[DFT-r2SCAN] Mg4ZnSe5 (I-4m2, tetragonal): formation energy per atom = -1.3 eV per atom
[PET-OMAD-S (machine-learned potential)] Ga3Al2N4P (R3m, rhombohedral): formation energy per atom = -0.7 eV per atom